Compound	Symmetry	Case	Functional	Remark	Result	observed
A15 Mo₃Ir	-	-	DFT-PBEsol	-	lattice constant a 4.937 Å; density 13.25 g/cm³; mean distance to the nearest neighbour 2.541 Å	a = 4.972 Å (Cr3Si type)
Be3CdO4	Amm2	-	SevenNet-0 (machine-learned potential)	-	formation energy -2.13 eV/atom	-
ordered Hf₀.₅Zr₀.₅SnSe₄	-	atomically thin sheet, uniaxially strained in-plane by -2.4%, normal to a shortest lattice vector	DFT-PBEsol	-	transverse strain in the plane 0.832 %	-
In₆Se₅S	-	atomically thin sheet, strained -1% along both in-plane axes	DFT-PBE	doubtful	electron affinity 4.42 eV	-
ZrTiVSi₃	Amm2	under +1.5% shear between [001] and [010]	DFT-PBEsol	-	density of states within about 0.2 eV of the Fermi level 0.474 states/eV per atom; energy relative to the unstrained cell 1.227 meV/atom; shear stress 1.734 GPa	-
In8SeSTe6	Cmm2	at 3 GPa	DFT-PBE	-	lattice constant a 7.022 Å; lattice constant b 11.48 Å; lattice constant c 11.35 Å; density 6.512 g/cm³; mean distance to the nearest neighbour 2.888 Å; shortest distance from In to its first shell of neighbours 2.523 Å	-
ScIn₂AlO₆	P6̄m2	-	DFT-PBE	-	volume 12.2 Å³/atom	-
Sr₂HfSnO₆	P4/mcc	-	DFT-PBE	doubtful: it includes the strain energy of another functional's geometry	energy relative to the I4/m order 5.184 meV/atom	-
CdMnPI	Cm	+2% equibiaxial strain in (001)	rSCAN	-	density of states within about 0.4 eV of the Fermi level 0.199 states/eV per atom; largest spin moment on one atom 3.838 μB	-
Ga3AlO6	Cm	at 2.5 GPa	PET-OMAD-S+D3(BJ) (machine-learned potential)	-	volume 9.9 Å³/atom	-
silver gallium oxide (AgGaO₂)	R3̄m	at the lattice parameters of AgInO₂	optB88-vdW	-	shear modulus (Hill average) 15.56 GPa; Young's modulus (Hill average) 41.93 GPa; elastic constant C11 56.76 GPa; elastic constant C12 42.22 GPa; elastic constant C13 11.54 GPa; elastic constant C33 196.0 GPa	-
NaInFe₄O₈	F4̄3m	-	DFT (LDA)	not the ground state; doubtful	net magnetic moment 1.10 μB/atom	-
In5NP3As	Imm2	-	DFT (r2SCAN)	-	bulk modulus 75 GPa	-
Zn₃S₂Se	P3m1	-	PET-OMat-S (machine-learned potential)	-	bulk modulus 64 GPa	-
ordered Sn₀.₅Ge₀.₅	P2/c	-	LAK	-	density of states within about 0.2 eV of the Fermi level 0.372 states/eV per atom; mean Fermi velocity 11.53 10⁵ m/s	-
BiAlO₃	R3m	-	MACE-MPA-0 (machine-learned potential)	-	formation energy -2.23 eV/atom	-